Simulation summary

Crystal; System; Theory; Remark; Squared thickness-mode coupling factor k_t² [%]
Zn and Ta co-doped wurtzite GaN (4.17% and 2.08% of cation sites, respectively); fully relaxed, single Ga45Zn2TaN48 SQS; DFT-LDA; not checked against measurements; 1.8
wurtzite AlN with Mg on 8.33% of the cation sites and Si on 8.33% of the cation sites; (0001) film at 0% biaxial strain, one quasi-random Al40Mg4Si4N48 cell; r²SCAN+rVV10; this method missed its lab check; 6.9
wurtzite GaN containing 25 at.% scandium relative to total cations; (0001) epitaxial film, -2% biaxial strain, alloy modeled by one Ga36Sc12N48 SQS; r2SCAN meta-GGA; not checked against measurements; 2.4
wurtzite Al0.75Sc0.25N containing 8.33 at.% gallium relative to total cations; (0001) epitaxial film, +3% biaxial strain, alloy modeled by one Al32Sc12Ga4N48 SQS; DFT-LDA; the same calculation in r2SCAN+rVV10 missed its lab check; 34.9
Li and Ti co-doped wurtzite AlN (8.33% and 16.7% of cation sites, respectively); fully relaxed, single Al36Ti8Li4N48 SQS; r²SCAN+rVV10; this method missed its lab check; 12.9
wurtzite AlN with a Sc cation site fraction of 16.7% and every dopant column along c fully occupied; Al40Sc8N48 supercell, cell shape and volume relaxed to zero stress; DFT (PBEsol); the same calculation in r2SCAN+rVV10 missed its lab check; 13.4
wurtzite AlN with In on 4.17% of the cation sites and La on 4.17% of the cation sites; stress-free, one quasi-random Al44In2La2N48 cell; r²SCAN+rVV10; this method missed its lab check; 6.3
Ca and Ge co-doped wurtzite GaN (16.7% and 16.7% of cation sites, respectively); fully relaxed, single Ga32Ca8Ge8N48 SQS; r²SCAN+rVV10; not checked against measurements; 2.5
wurtzite Al0.67Sc0.33N with Ti on 8.33% of the cation sites and C on 8.33% of the anion sites; stress-free, one quasi-random Al28Sc16Ti4C4N44 cell; r2SCAN meta-GGA; the same calculation in r2SCAN+rVV10 missed its lab check; 23.1
Ca and Sn co-doped wurtzite GaN (12.5% and 12.5% of cation sites, respectively); fully relaxed, single Ga36Ca6Sn6N48 SQS; r2SCAN meta-GGA; not checked against measurements; 3.3
wurtzite Al0.75Sc0.25N containing 50 at.% gallium relative to total cations; fully relaxed, single Ga24Sc12Al12N48 SQS; r²SCAN+rVV10; this method missed its lab check; 9.0
cation-deficient wurtzite GaN with 2.08% of cation sites vacant to compensate Si on 6.25% of cation sites; fully relaxed, single Ga44Si3N48 SQS; r2SCAN meta-GGA; not checked against measurements; 1.5
wurtzite AlN containing 33.3 at.% yttrium relative to total cations; (0001) epitaxial film, +2% biaxial strain, alloy modeled by one Al32Y16N48 SQS; DFT (PBEsol); the same calculation in r2SCAN+rVV10 missed its lab check; 20.0
wurtzite AlN with Sr on 4.17% of the cation sites and Ge on 4.17% of the cation sites; stress-free, one quasi-random Al44Sr2Ge2N48 cell; HSE06 hybrid DFT; the same calculation in r2SCAN+rVV10 missed its lab check; 6.6
wurtzite GaN doped with Mg on 18.8% of cation sites and charge-compensated by vacancies on 6.25% of the N sites; fully relaxed, single Ga39Mg9N45 SQS; r²SCAN+rVV10; not checked against measurements; 3.1
wurtzite Al0.67Sc0.33N containing 8.33 at.% lanthanum relative to total cations; (0001) epitaxial film, -3% biaxial strain, alloy modeled by one Al28Sc16La4N48 SQS; r²SCAN+rVV10; this method missed its lab check; 8.5